Computed values

Q: What does PBEsol on r2SCAN geometries give for the recoil ejection of HfF from the surface of initially clean amorphous HfO₂ in which O is replaced by 2 F, 10.0 per square nanometre (kick away from the surface along its normal, on HfF as a whole incl. bridging ligands, 3 Hf-O, 2 Hf-F and 1 F-Hf anchoring bonds, Hf 3.39 Å below the topmost atom, 1.19 nm² cell, 0 K) (remark: not checked against measurements; a learned potential made the glass)?
A: The energy to remove a neutral HfF fragment to infinity without any relaxation is 20.45 eV.